Calculated properties

compound; symmetry; system; method; remark; result
MgSc2Cd; Fm-3m; -; DFT-r2SCAN; -; "electron-phonon coupling constant λ 0.215; electrons' mean free path at 300 K 5.639 nm"
SrClBr; P4/nmm; -; WC; -; calculated band gap 4.16 eV
HfFeIrZn; F-43m; -; DFT (LDA); -; energy of formation -0.40 eV per atom
BaGaSi; P-6m2; -; HSE12; -; volume 26.7 Å³ per atom
hexagonal La2O3; P-3m1; +3% uniaxial strain along [11-20], other dimensions held; DFT-PBEsol; -; "energy relative to the unstrained cell 9.107 meV/atom; uniaxial stress, positive in tension 5.910 GPa"
In2Ga3P4Sb; Cm; -; DFT-PBEsol; -; "hole mass (harmonic mean over directions) 0.117 m_e; highest zone-centre vibration of the computed cell 359.9 cm⁻¹; energy of mixing from In5P4Sb and Ga5P4Sb in the Cm structure 8.162 meV/atom"
InGaZnO4; R3m; +0.75% uniaxial deformation along [1-100]; DFT-PBEsol; -; volume 11.7 Å³ per atom
ordered Mg0.5Cd0.5S; Pm; -; DFT-r2SCAN; -; mean distance from S to its 4 nearest neighbours 2.516 Å
RbKZn2P2; P-3m1; -; DFT-HSE06; -; calculated band gap 1.63 eV
Hf2N2Te; P6_3/mmc; -; DFT (LDA); -; density of states within about 0.2 eV of the Fermi level 0.104 states/eV per atom
HfNbN2; P-6m2; 1 + 1 superlattice; PET-OMat-S (machine-learned potential); -; energy of formation -1.42 eV per atom
HfMo2CN2; I4mm; -; DFT-PBEsol; -; calculated band gap 0.00 eV
Ni2Cu3; C2/m; -; MACE-MPA-0 (machine-learned potential); -; lowest optical phonon at the zone centre (negative if imaginary) 157.3 cm⁻¹
AsF4; P1; at a pressure of 4.5 GPa; DD-r2SCANH+SOC; -; calculated smallest direct gap 9.038 eV
SrCaLa2Pd4As4; C2/m; -; DFT-PBEsol; -; "density of states within about 0.4 eV of the Fermi level 0.371 states/eV per atom; shear modulus (Hill average) 35.39 GPa; Young's modulus (Hill average) 93.28 GPa; highest zone-centre vibration of the computed cell 233.0 cm⁻¹; energy of mixing from SrLaPd2As2 and CaLaPd2As2 in the P-3m1 structure 4.876 meV/atom; Poisson's ratio (Hill average) 0.318"
Sc2Ag2AlGa; Amm2; -; r2SCAN+rVV10; -; density of states within about 0.4 eV of the Fermi level 0.603 states/eV per atom
PdSi2; Fm-3m; -; vdW-DF-C09; -; lowest optical phonon at the zone centre (negative if imaginary) 245.0 cm⁻¹
Nb4Ru; I4/m; -; DFT-PBEsol; without LO-TO splitting; top optical phonon 258 cm⁻¹
Ba2N2H; C2/c; -; vdW-DF2; without LO-TO splitting; top optical phonon 1102 cm⁻¹
InGa5As6; R3; -; DFT-PBEsol; -; "shear modulus (Hill average) 38.70 GPa; Young's modulus (Hill average) 97.18 GPa; elastic constant C11 123.3 GPa; elastic constant C12 44.25 GPa; elastic constant C13 29.35 GPa"
BiGaO3; R-3; -; DFT (LDA); doubtful: it relaxed to a cell whose proportions differ from the given one's by over 8%; hole mass (harmonic mean over directions) 1.171 m_e
Ca4MgSe5; R-3m; -; mBEEF; -; mean electron mass 0.47 electron masses
Rh4As4Se3S; Cm; -; r2SCAN+D3(BJ)-ATM; -; energy of formation -0.68 eV per atom
Na2Li2CaP2; R-3m; -; DFT-r2SCAN; -; volume 19.5 Å³ per atom